DFT results

With transition-state theory on optB88-vdW//r2SCAN+rVV10, we obtain for the reaction [C6H4N3]* + Mo(CO)6 → [C6H4N3]Mo(CO)5* + CO at a full inhibitor layer of benzotriazole (bound by benzotriazole + NH2* → C6H4N3* + NH3; 3.4 per nm²) on amorphous Si3N4 film surface with NH2 and NH site densities of 4.3 and 4.3 nm⁻², respectively (1.16 nm² supercell, gas pressure 10 Pa) (remark: not checked against measurements; its edge-sharing tetrahedra may be unusually reactive; one patch of a glass that a learned potential made; other bonds change too; the slab has a lower form; with estimated vibrations) a log10 of the net rate per site in s⁻¹, ignoring competing reactions (150 °C) of -11.9, a log10 of the net rate per site in s⁻¹, ignoring competing reactions (250 °C) of -9.7 and a log10 of the net rate per site in s⁻¹, ignoring competing reactions (350 °C) of -8.2.
Calculations on Ce-substituted Pca2₁ HfO2, 18.8% of cation sites (zero external stress, one special quasi-random Hf26Ce6O64 cell, domain-wall-free switching with interchange of the spacer and polar layers) with DFT (PBEsol) (remark: the same calculation in r2SCAN+rVV10 missed its lab check; another path to the same state is lower; real films switch at far lower fields) yield an intrinsic coercive field from the path's steepest slope (forward) of 13.5 MV/cm and an intrinsic coercive field from the path's steepest slope (backward) of 13.4 MV/cm.
With rev-vdW-DF2//r2SCAN+rVV10, we obtain for the reaction SiH3CH3(g) → SiH3* + CH3* (dissociative adsorption; SiH3 goes to the Ge atom and CH3 to the Si atom) at neighbouring atoms of two dimers in one row (bare Si and bare Ge) on otherwise hydrogen-terminated Si(001) 2x1 surface (slab model with a 2.36 nm² lateral cell) (remark: r2SCAN+rVV10 missed its lab check on barriers) an activation barrier (from the adsorbed state) of 1.17 eV, a transition-state energy (relative to the separated reactants) of 0.50 eV and a reverse barrier of 2.77 eV.
Calculations on AlCl3 adsorbed on Al/Ir-terminated IrAl(110) with rev-vdW-DF2 (remark: this method missed its lab check on binding energies) yield a harmonic free energy of adsorption at 10 Pa (200 °C) of -0.80 eV, a harmonic free energy of adsorption at 10 Pa (300 °C) of -0.55 eV and a harmonic free energy of adsorption at 10 Pa (400 °C) of -0.30 eV.
With HSE06 on r2SCAN+rVV10 geometries, we obtain for perovskite CaTiO3 with 6 La for Ca and 6 Al for Ti in 8 formula units (one quasi-random cell, stress-free) (remark: not checked against measurements) an energy relative to 0.25 perovskite CaTiO3 + 0.75 perovskite LaAlO3 of 52.6 meV per formula unit.
Calculations on a Zn atom (neighbours O at 1.94, 1.96 and 2.24 Å; H at 1.59 Å; nearest metal Ga at 2.91 Å; 1.59 Å from the defect) at interstitial H (charge -1; as H on metal; nearest metals Zn at 1.6 Å, Ga at 1.8 Å, In at 3.1 Å, Ga at 3.2 Å and Ga at 3.2 Å) in amorphous indium gallium zinc oxide with an atomic ratio of In:Ga:Zn = 1:2:1 with HSE06 ΔSCF on r2SCAN geometries (remark: not checked against measurements; a learned potential made the glass; usually not the lowest form at this charge; without the cell's charged background, about 0.2 eV higher per unit of positive charge) yield a core-level Zn 2p binding-energy shift (relative to its element's mean in the defect-free film) of 0.04 eV.
With ωB97M-V//ωB97X-D3(BJ), we obtain for the gas-phase dissociative ionization e⁻ + MoCpMe2 → MoMe2 + Cp⁺ + 2 e⁻ (remark: not checked against measurements; a ground state's spin is unsure) a thermochemical threshold energy at 0 K of 11.66 eV.
Calculations on wurtzite Al0.67Sc0.33N co-doped with Zn (8.33% of cation sites) and Hf (8.33% of cation sites) (fully relaxed, single Al24Sc16Hf4Zn4N48 SQS) with r2SCAN+rVV10 (remark: not checked against measurements) yield a lattice constant a of 3.334 Å and a lattice constant c of 4.965 Å.
Calculations on a cobalt atom occupying a silicon lattice site (CoSi) in β-silicon carbide (in the q = +1 charge state) with HSE06 hybrid DFT (remark: from a small supercell, whose images affect the defect strongly) yield a distance from Co to C (the 4 nearest C) of 1.87 Å and a stretching force constant between Co and C (the 4 nearest C) of 9.2 eV/Å².
Calculations on the gas-phase ion-pair formation e⁻ + BrCN → CN⁻ + Br⁺ + e⁻ (parent molecule: cyanogen bromide) with r2SCAN-D4//ωB97X-D3(BJ) (remark: not checked against measurements) yield a thermochemical threshold energy at 0 K of 11.87 eV.
Calculations on Ti adatom on free-standing single-layer 1T-PtSe2 with a V_Pt monovacancy with r2SCAN+rVV10 (remark: this method missed its lab check; may not be converged; the atom pulls one of the sheet's from its place; a much deeper state that heals the lattice may be missing) yield a binding energy (at its deepest site, against the free atom, positive if bound) of 10.51 eV and an energy relative to bulk Ti (at its deepest site) of -5.63 eV.
With B2GP-PLYP-D3(BJ)//ωB97X-D3(BJ), we obtain for the gas-phase dissociative ionization e⁻ + 4-NCC6H4NH2 → C7H4N⁺ (SMILES N#Cc1cc[c]cc1) + NH2 + 2 e⁻ (parent molecule: 4-aminobenzonitrile) (remark: this method's mean absolute error is over its lab check's limit) a thermochemical threshold energy at 0 K of 13.34 eV.
Calculations on a C atom (in C2H5S; bonded to 3 H and C) of reacted EtSH (split into C2H5S (on Hf) and H (on O)) on bare monoclinic-phase HfO2 (-111) substrate (surface coverage 0.76 nm⁻²) with HSE06 ΔSCF on r2SCAN+rVV10 geometries (remark: its lab check passed, but had no case like this; other products may be lower) yield a core-level C 1s binding energy (from the vacuum level of the adsorbate-free surface, calibrated to one measured line) of 289.88 eV.
Calculations on a Cl atom (bonded to Ti of the surface) of reacted SiCl4 (split into Cl3Si (on Ti) and Cl (on Ti)) on clean (100)-oriented TiN surface (surface coverage 0.86 nm⁻²) with r2SCAN+rVV10 (remark: other products may be lower) yield a bond length Cl-Ti (to the surface) of 2.33 Å and a height above the adsorbate-free surface's top heavy atom of 2.4 Å.
Calculations on the reaction Cu(acac)* + O* → Cu* + CH3C(O)2CHC(CH3)O* on Cu(111) (acac: acetylacetonate) with rev-vdW-DF2 (remark: the saddle is only one stage's, and another may be higher; DFT didn't follow the whole path) yield a Cu-O distance in the transition state (breaking bond) of 2.64 Å, a C-O distance in the transition state (forming bond) of 1.43 Å, a magnitude of the transition state's imaginary frequency (rigid slab) of 45 cm-1, a net Bader charge on the adsorbate in the transition state of -1.45 e and a zero-point correction to the forward barrier of -0.02 eV.
With scalar-relativistic r2SCAN, we obtain for an isolated pair of neutral Br and Pt atoms (lowest electronic state found, relative to the separate atoms) (remark: not checked against measurements) an interaction energy (0.35 Å apart) of 9320.0 eV, an interaction energy (0.4 Å apart) of 6412.2 eV, an interaction energy (0.45 Å apart) of 4522.9 eV, an interaction energy (0.5 Å apart) of 3219.4 eV, an interaction energy (0.6 Å apart) of 1694.4 eV and an interaction energy (0.7 Å apart) of 964.5 eV.
Calculations on the reaction Ru(EtCp)(dmpd)* → Ru(cyclo[C(CHCH3)CHCHCHCH])(dmpd)* + H* on Ru(10-11) (dmpd: 2,4-dimethylpentadienyl) with RPBE//rev-vdW-DF2 (remark: this method puts whole depositions too far uphill; close to its periodic image, so may depend on the cell's size) yield a reaction energy (each species adsorbed separately) of -1.83 eV.
With HSE06 on r2SCAN geometries, we obtain for an O atom (neighbours Ga at 1.85 Å (which has 4 O), Ga at 1.88 Å (4 O), Ga at 1.92 Å (4 O); 3.63 Å from the defect) at an O vacancy holding one H (charge 0; as H on metal; the missing O was bonded to 3 Ga; nearest metals Ga at 1.7 Å, Ga at 1.9 Å, Ga at 2.1 Å, Ga at 2.8 Å and Ga at 3.1 Å) in amorphous Ga2O3 (a-Ga2O3) (remark: a learned potential made the glass; this form is never the stable one in HSE06) a net s spin on the atom (in its PAW sphere) of 0.013 electrons and a net p spin on the atom (in its PAW sphere) of 0.051 electrons.
Calculations on charge-compensated Y-doped tetragonal HfO2 (P42/nmc) with Y on 12.5% of cation sites and vacancies on 3.12% of O sites (on a (111) polar-phase template at 0% epitaxial strain, in its own energetically favored orientation, one Hf28Y4O62 quasirandom configuration) with r2SCAN meta-GGA (remark: not checked against measurements; the tetragonal cell is distorted, and is tetragonal only on average) yield a shortest edge of the pseudocubic cell of 5.129 Å, a middle edge of the pseudocubic cell of 5.132 Å and a longest edge of the pseudocubic cell of 5.136 Å.
Calculations on wurtzite AlN co-doped with Mg (25% of cation sites) and Hf (25% of cation sites) (unstressed single-domain crystal, disorder represented by a single Al24Mg12Hf12N48 quasirandom cell) with HSE06 hybrid DFT (remark: the same calculation in r2SCAN+rVV10 missed its lab check; uncertain, as one strain is very soft) yield a piezoelectric constant d33 of 50.3 pm/V, a piezoelectric constant d31 of -17.3 pm/V and a piezoelectric constant d15 of -2.3 pm/V.
With HSE06 (partly with r2SCAN force constants) + T-matrix and Boltzmann transport, we obtain for F on C's site in C in Fd-3m (charge -1, 2 unpaired electrons, no free-carrier scattering, 1e20 defects/cm³) (remark: the same calculation in r2SCAN missed its lab check on dopants that give free carriers; leaves out scattering by the defect's spin or reorientation; from a small supercell, whose images affect the defect strongly) a mean phonon-defect scattering rate from the force-constant change alone (4 THz) of 0.60 ns⁻¹, a mean phonon-defect scattering rate from the force-constant change alone (6 THz) of 4.5 ns⁻¹, a mean phonon-defect scattering rate from the force-constant change alone (8 THz) of 140 ns⁻¹, a mean phonon-defect scattering rate from the force-constant change alone (12 THz) of 120 ns⁻¹, a mean phonon-defect scattering rate from the force-constant change alone (16 THz) of 140 ns⁻¹ and a mean phonon-defect scattering rate from the force-constant change alone (24 THz) of 130 ns⁻¹.
Calculations on an O atom (bonded to 1 In, 2 Ga and 1 Zn at 1.87 to 2.37 Å) in amorphous InGaZnO4 of low density (5.24 g/cm³) (defect-free, quenched sample 6) with HSE06 on r2SCAN geometries (remark: such values missed their lab check; a learned potential made the glass; the sign means little, as η is near 1) yield a quadrupole coupling C_Q of ¹⁷O of -2.80 MHz.
Calculations on a free-standing (110) film of 6 cation layers cut from tetragonal (P42/nmc) ZrO2 (indexed on a 3.6 × 3.6 × 5.2 Å cell, with 2 HCl taken up on each face per 26 Å² cell) with LDA on r2SCAN+rVV10 geometries (remark: not checked against measurements; it may have no barrier to the lower form; sensitive to the arrangement of H; only metastable) yield a magnitude of the difference between its faces' vacuum levels of 0.01 eV.
Calculations on the ligand transfer O* + NbF5 → O-NbF4* + F*, which hands F to a top Ti atom (originally bonded to 5 O) on clean TiO2(110) (rutile) (periodic surface cell, 1.15 nm² in area) with r2SCAN+rVV10 (remark: sensitive to the slab's thickness) yield a length of the new F-Ti bond in the product of 1.76 Å and a length of the new Nb-O bond in the product of 1.94 Å.
Calculations on a nitrogen atom occupying an oxygen lattice site next to a nitrogen atom occupying an oxygen lattice site (NO–NO) in α-quartz silica (charge +1, spin 1/2, about C1 symmetry, nucleus: Si with 3 O at 1.58 to 1.61 Å and 1 N at 1.81 Å, 1.81 Å from the atom with the most spin) with DD-PBE0 on HSE06 geometries yield a net spin on the atom (in its Voronoi cell) of 0.003 electrons.
With r2SCAN meta-GGA, we obtain for heavily doped InGaZnO4 (R3m) in which 3.1×10²¹ silicon atoms per cm³ replace 25% of the zinc atoms (crystal with Ga and Zn in separate layers, periodic array of neutral dopants, at the undoped r2SCAN lattice, site symmetry 3m) (remark: not checked against measurements) a mean nearest-neighbor distance of Si of 1.657 Å, a shortest nearest-neighbor distance of Si of 1.657 Å, a longest nearest-neighbor distance of Si of 1.659 Å, a displacement of Si from the lattice site of 0.08 Å and a mean nearest-neighbor distance of the replaced atom in the undoped host of 1.987 Å.
Calculations on dissociative electron attachment to gas-phase FNO2 yielding O⁻ and FNO with r2SCAN-D4//ωB97X-D3(BJ) (remark: not checked against measurements) yield a thermochemical threshold energy at 0 K of 1.77 eV.
With r2SCAN+rVV10, we obtain for polar orthorhombic (Pca21) HfO2 with Al on 12.5% of the cation sites and compensating vacancies on 3.12% of the O sites ((111) film at -2% biaxial strain, one quasi-random Hf28Al4O62 cell, single domain, axis 1 the long one and 3 along the polarization as counted from fluorite) (remark: not checked against measurements; a more distorted form of the stress-free polar phase is lower) an elastic constant C11 of 265 GPa, an elastic constant C22 of 358 GPa, an elastic constant C33 of 345 GPa, an elastic constant C23 of 102 GPa, an elastic constant C13 of 55 GPa and an elastic constant C12 of 97 GPa.
Calculations on the reaction H2(g) + Cl* → H* + HCl(g) (exchange with a surface group; the molecule's H atom bonds to the surface group's Cl atom, and the rest of the molecule stays on the surface) at a surface Ga atom on H-terminated GaN(0001) apart from the reaction site (0.75 ML H coverage, H on an adjacent Ga, 1.05 nm² surface cell) with HSE06-D3(BJ)//r2SCAN+rVV10 (remark: not checked against measurements) yield an adsorption energy before reaction (negative if bound) of -0.30 eV and a reaction energy (from the separated reactants to the separated products) of 1.16 eV.
With r2SCAN+rVV10, we obtain for Pca2₁ HfO2 with 3.12% Mg on cation sites, compensated by vacancies on 1.56% of O sites (-2% biaxially strained (111) film, disorder represented by a single Hf31MgO63 SQS, concerted polarization flip along the tetragonal pathway) (remark: this method missed its lab check; real films switch at far lower fields) an intrinsic coercive field from the path's steepest slope (forward) of 14.3 MV/cm and an intrinsic coercive field from the path's steepest slope (backward) of 11.9 MV/cm.
Calculations on AlMe3 adsorbed on bare hexagonal La2O3(0001) (coverage 0.83 per nm², intact) with RPBE-D3//r2SCAN+rVV10 (remark: not checked against measurements; counts from the monomer, though the vapour can be largely dimers) yield an adsorption energy (negative if bound) of -1.95 eV.
With LAK on r2SCAN geometries, we obtain for a Ga atom (bonded to 4 O; 3.69 Å from the defect) at an O vacancy (charge +2; the missing O was bonded to 4 In; nearest metals In at 2.1 Å, In at 2.2 Å, In at 2.5 Å, In at 2.7 Å and Ga at 3.7 Å) in amorphous ternary oxide containing indium and gallium in a mole ratio of 1 to 1 (remark: such values missed their lab check; a learned potential made the glass) a quadrupole coupling C_Q of ⁷¹Ga of 13.3 MHz.